First-principles data

formula	functional	interfacial separation [Å]
Cd(0001) on HfO2(101) (tetragonal zirconia structure)	r2SCAN+rVV10	2.60
Cu(001)/lithium niobate-type LiTaO3(10−10) stack	r2SCAN+rVV10	1.69
Os(0001)/orthorhombic perovskite-type SrHfO3(001) stack	r2SCAN+rVV10	1.69
Ta(110) on Al2O3(01−12) (corundum structure)	r2SCAN+rVV10	2.05